Calculated properties

wurtzite AlN [P63mc], B on Al's site next to Y on Al's site, charge +1, spin 1/2, about Cs symmetry, nucleus: N with 3 Al at 1.91 to 1.94 Å and 1 Y at 2.96 Å, with the most spin by DD-PBE0 on HSE06 geometries -> isotropic hyperfine parameter A_iso of ¹⁴N 24.7 MHz, axial part b of the ¹⁴N hyperfine interaction (A∥ = a_iso + 2b) 36.8 MHz, ¹⁴N quadrupole coupling constant e²qQ/h 5.57 MHz, Voronoi spin population of the atom 0.813 electrons
gallium(III) nitride, Ga-site Hg, charge 0, spin 1/2, about Cs symmetry, nucleus: N with 3 Ga at 1.90 to 1.92 Å and 1 Hg at 2.18 Å, 3.59 Å from the atom with the most spin, mean of 2 alike by r2SCAN on HSE06 geometries (remark: in a test radical the isotropic part was over 25% off the all-electron value) -> isotropic hyperfine parameter A_iso of ¹⁴N 3.00 MHz, axial part b of the ¹⁴N hyperfine interaction (A∥ = a_iso + 2b) 3.12 MHz